DFT results

- FeRh2Al3 in #164: r²SCAN volume per atom 13 Å³ per atom
- CsTl2Fe3O6 in #4: r2SCAN+rVV10 total magnetic moment per atom 0.0 Bohr magnetons per atom
- Au2HgIn in #59: r2SCAN+rVV10 density 13.39 g cm⁻³, ΔE vs. competing phases 7 meV atom⁻¹, cohesive energy Ec 2.89 eV atom⁻¹, electronic DOS g(EF) 0.31 per eV per atom
- Al3Si in #13: r²SCAN volume per atom 17 Å³ per atom